## orthorhombic AgCuZrSe₃ in Cmcm, no. 63
r2SCAN shifted to the HSE06 gap results
refractive index at long wavelengths: 3.50
electronic permittivity: 12.2
refractive index at 589 nm: 4.40
birefringence at long wavelengths: 0.447
birefringence at 589 nm: 1.251
onset of direct absorption at 1 per μm: 0.96 eV

## hexagonal Cs₆CaS₄ in P6₃mc, no. 186
r2SCAN+rVV10 shifted to the HSE06 gap results
refractive index at long wavelengths: 1.89
electronic permittivity: 3.57
refractive index at 589 nm: 1.96
birefringence at long wavelengths: 0.006
birefringence at 589 nm: 0.011
Abbe number: 16

## C6H20N2O8P2 in P21/c
r2SCAN+rVV10 shifted to the HSE06 gap results
refractive index at long wavelengths: 1.57
electronic permittivity: 2.45
refractive index at 589 nm: 1.58
birefringence at long wavelengths: 0.009
birefringence at 589 nm: 0.010
Abbe number: 83

## monoclinic Sr₃ScAl₂O₈ in C2/c, no. 15
r2SCAN shifted to the HSE06 gap results
refractive index at long wavelengths: 1.86
electronic permittivity: 3.46
refractive index at 589 nm: 1.98
birefringence at long wavelengths: 0.127
birefringence at 589 nm: 0.245
onset of direct absorption at 1 per μm: 2.45 eV

## monoclinic RbAuZrTe₃ in P2₁/m, no. 11
r2SCAN+rVV10 shifted to the HSE06 gap results
refractive index at long wavelengths: 3.18
electronic permittivity: 10.1
refractive index at 589 nm: 3.56
birefringence at long wavelengths: 0.558
birefringence at 589 nm: 0.869
onset of direct absorption at 1 per μm: 0.86 eV

## orthorhombic LiBaCeTe₃ in Cmcm, no. 63
r2SCAN+rVV10 shifted to the HSE06 gap results
refractive index at long wavelengths: 2.44
electronic permittivity: 5.96
refractive index at 589 nm: 2.61
birefringence at long wavelengths: 0.068
birefringence at 589 nm: 0.093
onset of direct absorption at 1 per μm: 3.10 eV

## triclinic Sr₁₇Ta₁₀S₄₂ in P1, no. 1
r2SCAN+rVV10 shifted to the HSE06 gap results
refractive index at long wavelengths: 2.38
electronic permittivity: 5.65
refractive index at 589 nm: 2.56
birefringence at long wavelengths: 0.034
birefringence at 589 nm: 0.048
onset of direct absorption at 1 per μm: 2.74 eV

## CoSbS in Pca21
r2SCAN shifted to the HSE06 gap results
refractive index at long wavelengths: 4.13
electronic permittivity: 17.0
refractive index at 589 nm: 5.53
birefringence at long wavelengths: 0.096
birefringence at 589 nm: 0.520
onset of direct absorption at 1 per μm: 1.57 eV

## monoclinic Bi₂SbS₄Br in C2/m, no. 12
r2SCAN shifted to the HSE06 gap + SOC results
refractive index at long wavelengths: 4.00
electronic permittivity: 16.0
refractive index at 589 nm: 4.33
birefringence at long wavelengths: 0.332
birefringence at 589 nm: 0.285
onset of direct absorption at 1 per μm: 0.78 eV

## monoclinic CsCeS₃ in C2/m, no. 12
r2SCAN+rVV10 shifted to the HSE06 gap results
refractive index at long wavelengths: 2.54
electronic permittivity: 6.43
refractive index at 589 nm: 2.26
birefringence at long wavelengths: 0.311
birefringence at 589 nm: 0.947
onset of direct absorption at 1 per μm: 1.43 eV

## rock-salt CaTe in Fm-3m
r2SCAN shifted to the HSE06 gap + SOC results
refractive index at long wavelengths: 2.41
electronic permittivity: 5.83
refractive index at 589 nm: 2.59
onset of direct absorption at 1 per μm: 3.28 eV
calculated onset above band gap: 1.27 eV
onset of direct absorption at 10 per μm: 3.45 eV

## monoclinic C₅H₉ClN₆O₂ in P2₁, no. 4
r2SCAN+rVV10 shifted to the HSE06 gap results
refractive index at long wavelengths: 1.80
electronic permittivity: 3.23
refractive index at 589 nm: 1.87
birefringence at long wavelengths: 0.445
birefringence at 589 nm: 0.527
Abbe number: 14

## monoclinic Ba₂Ca(HPO₄)₂(H₂PO₄)₂ in P2₁/c, no. 14
r2SCAN shifted to the HSE06 gap results
refractive index at long wavelengths: 1.61
electronic permittivity: 2.58
refractive index at 589 nm: 1.62
birefringence at long wavelengths: 0.037
birefringence at 589 nm: 0.038
Abbe number: 80

## orthorhombic Na₃GaP₂ in Ibam, no. 72
r2SCAN shifted to the HSE06 gap results
refractive index at long wavelengths: 2.63
electronic permittivity: 6.91
refractive index at 589 nm: 3.23
birefringence at long wavelengths: 0.171
birefringence at 589 nm: 0.189
onset of direct absorption at 1 per μm: 2.07 eV

## stannite Cu2MnSnS4 in I-42m
r2SCAN shifted to the HSE06 gap results
refractive index at long wavelengths: 2.77
electronic permittivity: 7.69
refractive index at 589 nm: 2.96
birefringence at long wavelengths: 0.108
birefringence at 589 nm: 0.210
onset of direct absorption at 1 per μm: 1.38 eV

## monoclinic Fe₁₀O₁₁F₉ in Pm, no. 6
r2SCAN+U shifted to the HSE06 gap results
refractive index at long wavelengths: 2.18
electronic permittivity: 4.77
refractive index at 589 nm: 2.69
birefringence at long wavelengths: 0.371
birefringence at 589 nm: 1.343
onset of direct absorption at 1 per μm: 2.03 eV

## tetragonal CuNiFeF₆ in P4₂nm, no. 102
r2SCAN+U shifted to the HSE06 gap results
refractive index at long wavelengths: 2.05
electronic permittivity: 4.20
refractive index at 589 nm: 0.96
birefringence at long wavelengths: 0.215
birefringence at 589 nm: 0.312
onset of direct absorption at 1 per μm: 1.29 eV

## monoclinic KLiFe₂Cl₈ in C2/m, no. 12
r2SCAN+U+rVV10 shifted to the HSE06 gap results
refractive index at long wavelengths: 1.76
electronic permittivity: 3.09
refractive index at 589 nm: 1.82
birefringence at long wavelengths: 0.036
birefringence at 589 nm: 0.044
Abbe number: 15

## Rb2ThI5Cl in I4mm
r2SCAN+rVV10 shifted to the HSE06 gap results
refractive index at long wavelengths: 1.94
electronic permittivity: 3.75
refractive index at 589 nm: 2.01
birefringence at long wavelengths: 0.031
birefringence at 589 nm: 0.037
Abbe number: 17

## monoclinic NiAl₂TeO₆ in C2/c, no. 15
r2SCAN+U shifted to the HSE06 gap results
refractive index at long wavelengths: 1.97
electronic permittivity: 3.89
refractive index at 589 nm: 2.02
birefringence at long wavelengths: 0.086
birefringence at 589 nm: 0.095
Abbe number: 29

## triclinic C₂₁H₁₆OS in P-1, no. 2
r2SCAN+rVV10 shifted to the HSE06 gap results
refractive index at long wavelengths: 1.89
electronic permittivity: 3.57
refractive index at 589 nm: 1.98
birefringence at long wavelengths: 0.542
birefringence at 589 nm: 0.683
Abbe number: 12

## SrCuNi2F8 in Cmmm
r2SCAN+U shifted to the HSE06 gap results
refractive index at long wavelengths: 1.48
electronic permittivity: 2.19
refractive index at 589 nm: 1.49
birefringence at long wavelengths: 0.056
birefringence at 589 nm: 0.060
Abbe number: 75

## Na2CeVF8 in P2/m
r2SCAN+U shifted to the HSE06 gap results
refractive index at long wavelengths: 1.48
electronic permittivity: 2.20
refractive index at 589 nm: 1.49
birefringence at long wavelengths: 0.065
birefringence at 589 nm: 0.068
Abbe number: 72

## monoclinic AlPSe in P2₁/m, no. 11
r2SCAN+rVV10 shifted to the HSE06 gap results
refractive index at long wavelengths: 2.46
electronic permittivity: 6.07
refractive index at 589 nm: 2.61
birefringence at long wavelengths: 0.283
birefringence at 589 nm: 0.355
onset of direct absorption at 1 per μm: 2.76 eV